Computed values

| formula | space group | case | method | remark | result |
|---|---|---|---|---|---|
| rutile SnO2 | P42/mnm | Mo on Sn's site, in its lowest form at each charge | HSE | the supercell may bias an open shell's anisotropy; not checked against measurements | change in formation energy at a hydrostatic volume change of -1.5% (charge 0) -37 meV; change in formation energy at a hydrostatic volume change of +1.5% (charge 0) 37 meV; change in formation energy at -2% biaxial strain in the (001) plane (charge 0) -84 meV; change in formation energy at +2% biaxial strain in the (001) plane (charge 0) 83 meV; change in formation energy at -1% strain under uniaxial stress along [100] (charge 0) -9 meV; change in formation energy at +1% strain under uniaxial stress along [100] (charge 0) 9 meV |
| zinc oxide | - | Li replacing Zn complexed with Na replacing Zn, most favourable atomic arrangement for each defect charge | HSE | not checked against measurements | change in formation energy at a hydrostatic volume change of -1.5% (charge -1, Fermi level at the valence band top) 40 meV; change in formation energy at a hydrostatic volume change of +1.5% (charge -1, Fermi level at the valence band top) -53 meV; change in formation energy at -2% biaxial strain in the (001) plane (charge -1, Fermi level at the valence band top) 7 meV; change in formation energy at +2% biaxial strain in the (001) plane (charge -1, Fermi level at the valence band top) -85 meV; change in formation energy at -1% strain under uniaxial stress along [100] in the most favourable orientation (charge -1, Fermi level at the valence band top) -24 meV; change in formation energy at +1% strain under uniaxial stress along [100] in the most favourable orientation (charge -1, Fermi level at the valence band top) -31 meV |
| 4H-silicon carbide | P63mc, hexagonal | O replacing C complexed with antisite Si on the C sublattice, most favourable atomic arrangement for each defect charge | HSE | not checked against measurements | change in formation energy at a hydrostatic volume change of -1.5% (charge +2, Fermi level at the valence band top) 326 meV; change in formation energy at a hydrostatic volume change of +1.5% (charge +2, Fermi level at the valence band top) -323 meV; change in formation energy at -2% biaxial strain in the (001) plane (charge +2, Fermi level at the valence band top) 982 meV; change in formation energy at +2% biaxial strain in the (001) plane (charge +2, Fermi level at the valence band top) -736 meV; change in formation energy at -1% strain under uniaxial stress along [100] in the most favourable orientation (charge +2, Fermi level at the valence band top) 262 meV; change in formation energy at +1% strain under uniaxial stress along [100] in the most favourable orientation (charge +2, Fermi level at the valence band top) -136 meV |
| indium phosphide | - | antisite P on the In sublattice complexed with Sn replacing In, most favourable atomic arrangement for each defect charge | HSE | the pair may not be bound | change in formation energy at a hydrostatic volume change of -1.5% (charge +3, Fermi level at the valence band top) -57 meV; change in formation energy at a hydrostatic volume change of +1.5% (charge +3, Fermi level at the valence band top) 53 meV; change in formation energy at -2% biaxial strain in the (001) plane in the most favourable orientation (charge +3, Fermi level at the valence band top) 129 meV; change in formation energy at +2% biaxial strain in the (001) plane in the most favourable orientation (charge +3, Fermi level at the valence band top) 430 meV; change in formation energy at -1% strain under uniaxial stress along [110] in the most favourable orientation (charge +3, Fermi level at the valence band top) 131 meV; change in formation energy at +1% strain under uniaxial stress along [110] in the most favourable orientation (charge +3, Fermi level at the valence band top) 111 meV |